First-principles data

crystal & system & method & remark & isotropic ²⁷Al HFCC [MHz] & ²⁷Al dipolar hyperfine coupling b (A_∥ = a_iso + 2b) [MHz] \\
\hline
alpha-Al₂O₃ & Si substituting for Al next to Hf substituting for Al, charge -1, spin 1/2, about C3 symmetry, nucleus: Al with 6 O at 1.84 to 1.99 Å, 3.23 Å from the atom with the most spin, mean of 3 alike & PBEsol on HSE06 geometries & this charge is never the stable one; the isotropic part lacks core polarization & -3.21 & 0.50 \\